DFT results

At the r²SCAN+rVV10 level, a surface O atom (bonded to Al, and to B of the adsorbate; 0.3 Å above the adsorbate-free surface's top heavy atom) beside reacted BCl3 (split into BCl2 (on O) and Cl (on Al)) on F-terminated amorphous Al2O3 (7.2 F nm⁻²) (coverage 0.90 per nm²) (remark: one small patch, and a learned potential made the glass; the surface is metastable, as it has a lower form; other products may be lower) shows an O-Al bond distance of 1.72 Å and an O(surface)-B(adsorbate) bond distance of 1.31 Å.
According to r²SCAN+rVV10, an O atom (bonded to 2 Al and Ni of the surface) of adsorbed atomic O on clean NiAl(110) surface (coverage 1.08 per nm²) has a r(O_ads–Al_surf) of 1.80 Å, a r(O_ads–Ni_surf) of 1.96 Å and a z − z(top heavy atom of the adsorbate-free surface) of 1.0 Å.